{"formula": "TiPtAu", "case": "(001)-oriented slab, ca. 8 Å thick, in the ordered crystal's own setting, outermost Au sites occupied by Cu", "xc": "BEEF-vdW", "calculated band-gap energy [eV]": 0.0}
{"formula": "Zr2Pd9Al", "sg": "P4/mmm, No. 123", "case": "neutral aluminum on the zirconium site, pure-element reservoirs, 24-atom supercell", "xc": "HSE06", "remark": "doubtful: it includes the strain energy of another functional's geometry", "defect formation enthalpy ΔH_f [eV]": 1.2}
{"formula": "AlMo6", "sg": "C2/m, No. 12", "xc": "r2SCAN", "calculated band-gap energy [eV]": 0.0}
{"formula": "ordered CdSe0.375S0.125Te0.5", "sg": "Pm, No. 6", "xc": "PBEsol", "ρ_calc [g/cm³]": 5.682, "⟨d_NN⟩ [angstrom]": 2.672, "cell length a [angstrom]": 7.660, "cell parameter along the b axis [angstrom]": 4.433, "c-axis lattice parameter [angstrom]": 14.68, "angle β between the conventional lattice vectors a and c [degrees]": 100.1}
{"formula": "Zr2TiCu", "case": "(110)-oriented slab, with a thickness of about 11 Å", "xc": "r²SCAN-L", "N(E) within ~0.2 eV of E_F [states/eV per atom]": 1.275}
{"formula": "Nb4CoNi5Al2", "sg": "Amm2, No. 38", "xc": "MACE-MPA-0 (machine-learned potential)", "G_VRH [GPa]": 74.06, "Young's modulus E in the Hill approximation [GPa]": 195.2, "highest phonon frequency at q = 0 for the cell used in the calculation [cm^-1]": 392.9, "Poisson's ratio from the Hill-averaged bulk and shear moduli": 0.318, "longitudinal wave speed c_L in a polycrystal [km s⁻¹]": 5.905, "transverse acoustic velocity v_T in polycrystalline form [km s⁻¹]": 3.049}
{"formula": "MgYAu4Al2", "sg": "R-3m, No. 166", "case": "neutral gold vacancy (14-fold site), pure-element reservoirs, 32-atom supercell", "xc": "SCAN+rVV10", "remark": "doubtful: it includes the strain energy of another functional's geometry", "defect formation enthalpy ΔH_f [eV]": 1.1}
{"formula": "CuPdBiSe3(001)", "sg": "P212121, No. 19", "case": "6.7 Å thin film", "xc": "r2SCAN", "surface energy per unit area [J/m^2]": 0.3}